First-principles data

Co6O5F7 (P1)
functional: r²SCAN+U
NN Co–O separation: 1.75 Å
NN Co–F separation: 1.88 Å